DFT results

- CsVS3 (Immm): hybrid DFT (HSE06) calculated smallest direct gap 1.48 eV
- Sc2Ga4O9 (scandium gallium oxide) (C2/m): hybrid DFT (HSE06) calculated smallest direct gap 4.57 eV, calculated E_gap with SO coupling 4.57 eV